Q: What does DFT (r2SCAN) give for an O vacancy near the interface of a SiO2 layer on top of Si3N4 (2.6 Å deep in the a-SiO2 layer measured from interface 2, bonded to 2 Si) (remark: one site in one model; a metastable level in HSE06; not converged with the cell's size; the same calculation in HSE06 missed its lab check)?
A: The thermodynamic charge-state transition energy (+2/+1) measured from the valence band top of amorphous Si3N4 is 0.50 eV.